formula & space group & functional & remark & formation energy [eV per atom] & experiment \\
\hline
Cd3Sn2Se2Te3 & R3m & MACE-MPA-0 (machine-learned potential) & - & -0.37 & - \\
rhombohedral Cu3S2 & R32 & HSE06 & - & -0.19 & - \\
monoclinic SnPtS2Se2 & C2/m & r2SCAN+D3(BJ) & - & -0.48 & - \\
hexagonal NaBeAs & P63/mmc & SCAN & - & -0.52 & - \\
AgAl2O3I & Cm & HSE06 & - & -1.94 & - \\
tetragonal AgInGeO4 & I-4 & MS-PBEl & doubtful: it includes the strain energy of another functional's geometry & -1.16 & - \\
η-AuSn4 & Ccce & r2SCAN & - & 0.03 & AuSn4 (η, Aea2): formation enthalpy -38.7 kJ/mol (273 K) \\
tetragonal Mg3ZrAg4 & P4/mmm & r2SCAN+D3(BJ)-ATM & - & -0.13 & - \\
Be2Hg4TeSe5 & Cm & r2SCAN & - & -0.42 & - \\
TaCo3Zn2 & P4/mmm & LDA & doubtful: it includes the strain energy of another functional's geometry & -0.21 & - \\
H2P2ZrO6 & P-3 & r2SCAN+D3(BJ) & - & -2.32 & - \\
orthorhombic Rb4Au4Se2TeS & Imm2 & vdW-DF3-opt1 & - & -0.72 & - \\
cubic Y2Pt6B & Fm-3m & vdW-DF2 & - & -1.00 & - \\
tetragonal Ga4SiGeSe2 & I-4 & PBEsol+D3(BJ) & - & -0.21 & - \\
tetragonal KCo2P2 & I4/mmm & HSE06 & - & -0.37 & - \\
In3GaSeS3 & Pm & PET-OMat-S (machine-learned potential) & - & -0.51 & - \\
monoclinic In3GaTe10 & Cm & r2SCAN+D3(BJ) & - & -0.30 & - \\
monoclinic Cu2Ga2STe3 & C2 & r2SCAN & - & -0.41 & - \\
rhombohedral Ga2Al3P3As2 & R3m & r2SCAN+SOC & doubtful: it includes the strain energy of another functional's geometry & -0.61 & - \\
tetragonal In3SbSe2 & I4/mmm & r2SCAN & - & -0.43 & - \\
KBiSSe & R3m & LDA & doubtful: it includes the strain energy of another functional's geometry & -0.84 & - \\
rhombohedral HgInPTe & R3m & PET-MAD-S 1.6 (machine-learned potential) & - & -0.25 & - \\
hexagonal AgLa2C3O9F & P-6m2 & SevenNet-l3i5 (machine-learned potential) & - & -2.17 & - \\
rhombohedral CaBi2ZrO6 & R3 & MACE-MPA-0 (machine-learned potential) & - & -2.38 & - \\
tetragonal Li2ZnPbO4 & I-42m & r2SCAN & - & -1.61 & - \\
orthorhombic Al5Ga & Cmmm & PBEsol & - & 0.01 & - \\
L12 TaAl3 & - & rev-vdW-DF2 & - & -0.15 & TaAl3 (I4/mmm): formation enthalpy -26.1 kcal/mol (298 K) \\
hexagonal SrPdTe & P-6m2 & PBEsol & - & -1.15 & - \\
monoclinic Ba2AgAuO4 & C2/m & SevenNet-l3i5 (machine-learned potential) & - & -1.40 & - \\
orthorhombic Al4AsSb3 & Amm2 & revTPSS & - & -0.15 & - \\
cubic Ba2InAsO6 & Fm-3m & LDA & - & -2.39 & - \\
monoclinic Au8MnCu3 & C2/m & PBEsol & - & -0.03 & - \\